| formula | symmetry | functional | formation energy per atom [eV/atom] |
|---|---|---|---|
| jeppeite (potassium hexatitanate) | - | HSE06 | -3.07 |
| cubic ordered Sr0.5Ca0.5Au | No. 225 | PBEsol | -0.69 |
| monoclinic CsIn3Ga2Te8 (cesium indium gallium telluride) | No. 12 | r²SCAN+rVV10 | -0.52 |
| RePtB | R-3m | r2SCAN | -0.22 |
| tetragonal ScAsS | No. 129 | r2SCAN | -1.51 |
| tetragonal intermetallic TiRe2 | No. 139 | r2SCAN | -0.40 |
| tetragonal Sr6Si2NH | No. 87 | r2SCAN | -0.59 |
| tetragonal Li2SrTiO4 (lithium strontium titanium oxide) | No. 121 | r2SCAN | -2.91 |
| tetragonal Tl3BaInI6 (thallium barium indium iodide) | No. 107 | r2SCAN | -1.05 |
| RbHfF5 | Pnma | r2SCAN | -3.85 |
| Hf2GeWN6 | R3 | r2SCAN | -0.86 |
| trigonal In2Al2Sb2O7 | No. 164 | HSE06 | -1.79 |